With r2SCAN meta-GGA, we obtain for Al5P3BiSb [R3m] a lowest optical phonon frequency at Γ (imaginary shown as negative) of 36.02 cm^-1. Calculations on AgRhPbS4 [Imma] with optB88-vdW (remark: doubtful: it includes the strain energy of another functional's geometry) yield a formation enthalpy of -0.41 eV per atom. Calculations on CsH2I [Pmmn] (+2.4% biaxial strain in the (001) plane) with PET-OMAD-S (machine-learned potential) yield a volume per atom of 30.4 Å³/atom. With MGGAC, we obtain for AuCu2SbS4 [I-42m] a D(E) averaged from about 0.2 eV below to about 0.2 eV above EF of 0.036 states/eV per atom. Calculations on Cu2SrSiAs [I4mm] with r2SCAN meta-GGA yield an intrinsic resistivity at 300 K of 17.5 micro-ohm cm. With r2SCAN meta-GGA, we obtain for PbSnGe4 [Imm2] (+6.75% shear strain between [010] and [100]) (remark: without LO-TO splitting) a maximum zone-center phonon frequency (no LO-TO splitting) of 271 cm^-1. With r2SCAN+SOC, we obtain for In2RhY [Cmcm] (+0.8% biaxial strain in the (100) plane) a volume per atom of 21.8 Å³/atom. With r2SCAN meta-GGA, we obtain for TiAgCuFr2S4 [C222] (-1% uniaxial strain along [010]) an a-axis lattice constant of 6.098 angstrom, a b of 14.09 angstrom, a lattice constant c of 5.731 angstrom, a calculated density of 5.351 g/cc, a mean nearest-neighbour distance of 2.616 angstrom and a shortest S–neighbor distance in the first coordination shell of 2.286 angstrom. With r2SCAN meta-GGA, we obtain for Zn4MgSe5 [I-4m2] (on the lattice of MgZn4S5) a static dielectric constant ε0 of 7.6. Calculations on Sn7S3Se4 [R3m] with PET-OMAD-S (machine-learned potential) yield a lowest optical phonon frequency at Γ (imaginary shown as negative) of 22.74 cm^-1. Calculations on TiTaCo2Ge2 [P4mm] (on the lattice of TiTaV2Ge2) with r2SCAN meta-GGA yield a mean nearest-neighbour distance of 2.551 angstrom and an average of the 8 shortest interatomic distances from the Co site of 2.513 angstrom. With TM, we obtain for CaLa2SiN [P4/mmm] a D(E) averaged from about 0.2 eV below to about 0.2 eV above EF of 0.439 states/eV per atom. Calculations on CuLi4NBrCl [Imm2] with DFT (PBEsol) yield a formation enthalpy of -1.03 eV per atom. With HSE06 hybrid DFT, we obtain for Sc2CrN3 [C2/m] (remark: doubtful: the cell isn't fully relaxed) a volume per atom of 10.5 Å³/atom. With DFT-LDA, we obtain for iron tetrachloride [Cmmm] a maximum local spin moment of 1.558 μB. Calculations on Zn2STe [P3m1] (+1.2% biaxial strain in the (11-20) plane) with PET-OMat-S (machine-learned potential) (remark: without LO-TO splitting) yield a maximum zone-center phonon frequency (no LO-TO splitting) of 301 cm^-1. With DFT (PBEsol), we obtain for In4AuPd2 [C2/m] a formation enthalpy of -0.35 eV per atom. Calculations on Sc3CdN [Pm-3m] (on the lattice of MgSc3N) with HSE06 hybrid DFT yield a lowest optical phonon frequency at Γ (imaginary shown as negative) of 135.1 cm^-1. Calculations on PtTi2S4Se2 [C2/m] with HSE06+D3(BJ) yield a volume per atom of 18.9 Å³/atom. With DFT-LDA, we obtain for AlNbTi2C2 [P3m1] a calculated Eg of 0.00 eV. Calculations on Pd2CaSb [R-3m] with DFT (PBEsol) yield an in-plane ρ0 × λ (⊥ c) of 11.14 10⁻¹⁶ Ω m², a Hill-averaged Poisson ratio of 0.275, an isotropic aggregate VP of 3.638 km/s, a transverse acoustic velocity vT in polycrystalline form of 2.027 km/s and a Debye temperature (elastic) of 243.9 K. With DFT (PBEsol), we obtain for ditungsten nitride [P6_3/mmc] (+4.5% biaxial strain in the (10-10) plane) (remark: without LO-TO splitting) a maximum zone-center phonon frequency (no LO-TO splitting) of 496 cm^-1. With r2SCAN+SOC, we obtain for InAlB2Sb4 [Pmm2] a D(E) averaged from about 0.4 eV below to about 0.4 eV above EF of 0.074 states/eV per atom. With r2SCAN meta-GGA, we obtain for CrMo4 [I4/m] (remark: without LO-TO splitting) a maximum zone-center phonon frequency (no LO-TO splitting) of 275 cm^-1. Calculations on Ni4Au [R-3m] (at 2 GPa) with r2SCAN meta-GGA yield a volume change of -1.025 %. Calculations on zinc-blende ZnO (+4.5% uniaxial strain along [001]) with HSE12s yield a calculated lowest direct band-gap energy E_dir of 2.742 eV. Measurements on unstrained ZnO (zinc blende, F-43m) find a band gap of 3.27 eV. With evGW0@r2SCAN, we obtain for CdInPSe [R3m] (on the lattice of CdInPS) a calculated lowest direct band-gap energy E_dir of 1.607 eV. Calculations on SrBaAsI [R3m] (-1.6% biaxial strain in the (11-20) plane) with HSE06 hybrid DFT (remark: without LO-TO splitting) yield a maximum zone-center phonon frequency (no LO-TO splitting) of 151 cm^-1. Calculations on BiAu4In4Sb3 [P-43m] with DFT (PBEsol) yield a lowest optical phonon frequency at Γ (imaginary shown as negative) of 35.33 cm^-1. With HSE06 hybrid DFT, we obtain for GaInB2N4 [I-42m] (+0.8% biaxial strain in the (110) plane) a calculated Eg of 3.14 eV. Calculations on cubic calcium metasilicate perovskite [Pm-3m] with DFT (PBEsol) yield a static dielectric constant ε0 of 21.8. In experiments on CaSiO3 (pseudo-wollastonite (α)), the static permittivity is 6.82 (ceramic, microwave frequency). Calculations on AuCaAs [Cmc2_1] with BEEF-vdW yield a volume per atom of 23.6 Å³/atom.